Simulation summary

Task: estimate the HSE result for BaMo3Te3 (P63/m).
Answer: density of states within about 0.4 eV of the Fermi level 0.333 states/eV per atom, shear modulus (Hill average) 31.18 GPa, Young's modulus (Hill average) 77.68 GPa, elastic constant C11 68.18 GPa, elastic constant C12 31.11 GPa and elastic constant C13 28.15 GPa

Q: What does r²SCAN give for a (0 1 0) slab of TiCoAl4 (Amm2) (9.8 Å slab)?
A: The work function is 4.25 eV.